Computed values

When wurtzite AlN alloyed with Y at 25% of cation sites, where Y-containing and Y-free basal cation planes alternate (σ = 0, Al36Y12N48 supercell, monodomain) is calculated with r²SCAN+rVV10 (remark: not checked against measurements), the piezoelectric stress coefficient e33 is 1.44 C/m2, the piezoelectric stress coefficient e31 is -0.52 C/m2, the piezoelectric stress coefficient e15 is -0.51 C/m2 and the effective piezoelectric stress coefficient e31,f of a clamped film is -1.12 C/m2.
We ran DFT (PBEsol) on polar orthorhombic (Pca21) ZrO2 with Y on 6.25% of the cation sites and compensating vacancies on 1.56% of the O sites, with the dopants filling adjacent cation planes in turn, normal to the polar phase's b axis (mechanically free, Zr30Y2O63 cell, monodomain, long axis as 1, polarization as 3, sign of P taken from the fluorite reference) (remark: not checked against measurements) and found that its piezoelectric stress coefficient e33 is -1.59 C/m2, its piezoelectric stress coefficient e31 is -1.32 C/m2, its piezoelectric stress coefficient e32 is -1.80 C/m2, its piezoelectric stress coefficient e15 is -0.21 C/m2 and its piezoelectric stress coefficient e24 is 0.75 C/m2.